r²SCAN gives BaLiHSe (space group P4/nmm) (carriers: holes, per-atom: 0.02) a r2SCAN-calculated critical temperature for superconductivity at a hole doping level of 0.02 per atom of 0.0 K, a superconducting critical temperature T_c at a hole doping of 0.02 per atom (anisotropic theory, r2SCAN) of 0.0 K, an electron-phonon coupling strength calculated with r2SCAN at a hole concentration of 0.02 per atom of 0.20 and a logarithmic average phonon frequency ω_log at 0.02 holes per atom in r2SCAN of 17.2 meV.